Computed values

When Mn migration along the hcp Ru (11-21)[1-100] symmetric tilt GB is calculated with DFT-PBEsol (remark: the same calculation in r2SCAN missed its lab check), the segregation energy from its most stable site in bulk Ru (negative if bound) is -0.24 eV.